First-principles data

| compound | space group | theory | result |
|---|---|---|---|
| BiMnAlO5 | Pbam | HSE06 hybrid DFT | max abs(m) in Mn atomic spheres 2.60 Bohr magnetons |
| zinc manganese tin oxide (ZnMnSnO4) | Imma | HSE06 hybrid DFT | max abs(m) in Mn atomic spheres 4.22 Bohr magnetons |
| B1 Nb1 Ni2 O6 | Pnma | HSE06 hybrid DFT | max abs(m) in Ni atomic spheres 1.71 Bohr magnetons |
| protactinium vanadium chloride (PaVCl6) | C2/m | HSE06 hybrid DFT | max abs(m) in V atomic spheres 2.47 Bohr magnetons; max abs(m) in Pa atomic spheres 0.94 Bohr magnetons |
| yttrium nickel fluoride (YNiF6) | P-1 | HSE06 hybrid DFT | max abs(m) in Ni atomic spheres 0.84 Bohr magnetons |
| zinc iron oxide (Zn2Fe7O12) | I41/amd | HSE06 hybrid DFT | max abs(m) in Fe atomic spheres 4.06 Bohr magnetons; max abs(m) in O atomic spheres 0.30 Bohr magnetons |
| strontium copper fluoride (SrCuF4) | I41/a | HSE06 hybrid DFT | max abs(m) in Cu atomic spheres 0.82 Bohr magnetons |
| Ba2 Ge1 Ir3 O12 | R-3m | HSE06 hybrid DFT | max abs(m) in Ir atomic spheres 0.69 Bohr magnetons; max abs(m) in O atomic spheres 0.21 Bohr magnetons |
| K2SrCu(NO2)6 (potassium strontium hexanitrocuprate(II)) | Fmmm | HSE06 hybrid DFT | max abs(m) in Cu atomic spheres 0.67 Bohr magnetons |
| manganese iron oxide (Mn3FeO8) | P63mc | HSE06 hybrid DFT | max abs(m) in Fe atomic spheres 4.00 Bohr magnetons; max abs(m) in Mn atomic spheres 2.65 Bohr magnetons; max abs(m) in O atomic spheres 0.20 Bohr magnetons |
| radium cerium tantalum oxide (Ra2CeTaO6) | C2/m | HSE06 hybrid DFT | max abs(m) in Ce atomic spheres 0.93 Bohr magnetons |
| V3SeBr7 | Cm | HSE06 hybrid DFT | max abs(m) in V atomic spheres 1.87 Bohr magnetons |
| radium manganese iridium oxide (Ra3Mn2IrO9) | R-3m | HSE06 hybrid DFT | max abs(m) in Mn atomic spheres 3.24 Bohr magnetons; max abs(m) in Ir atomic spheres 0.92 Bohr magnetons; max abs(m) in O atomic spheres 0.16 Bohr magnetons |
| cesium thallium copper chloride (CsTlCuCl4) | P21/m | HSE06 hybrid DFT | max abs(m) in Cu atomic spheres 0.67 Bohr magnetons |
| Tl2MnCl3F | Immm | HSE06 hybrid DFT | max abs(m) in Mn atomic spheres 4.13 Bohr magnetons |
| molybdenum telluride (MoTe3) | P21/c | HSE06 hybrid DFT | max abs(m) in Mo atomic spheres 0.94 Bohr magnetons |
| niobium manganese phosphide (NbMn2P12) | C2/c | HSE06 hybrid DFT | max abs(m) in Mn atomic spheres 0.80 Bohr magnetons; max abs(m) in Nb atomic spheres 0.51 Bohr magnetons |
| Sn2VF6 | C2/m | HSE06 hybrid DFT | max abs(m) in V atomic spheres 2.24 Bohr magnetons |
| CrF5 (chromium pentafluoride) | Pbcm | HSE06 hybrid DFT | max abs(m) in Cr atomic spheres 0.84 Bohr magnetons |
| strontium antimonide (Sr11Sb10) | I4/mmm | HSE06 hybrid DFT | max abs(m) in Sb atomic spheres 0.12 Bohr magnetons |
| Fr2NaCeF6 | Fm-3m | HSE06 hybrid DFT | max abs(m) in Ce atomic spheres 0.93 Bohr magnetons |
| BaCuFeCmO5 | P4mm | HSE06 hybrid DFT | largest site-projected moment magnitude in the curium atomic spheres 6.52 Bohr magnetons; max abs(m) in Fe atomic spheres 3.75 Bohr magnetons; max abs(m) in Cu atomic spheres 0.68 Bohr magnetons; max abs(m) in O atomic spheres 0.23 Bohr magnetons |
| B2 Ba1 Cr1 O6 | P-1 | HSE06 hybrid DFT | max abs(m) in Cr atomic spheres 1.72 Bohr magnetons |
| silver vanadium chloride (AgV2Cl8) | C2/m | HSE06 hybrid DFT | max abs(m) in V atomic spheres 1.36 Bohr magnetons |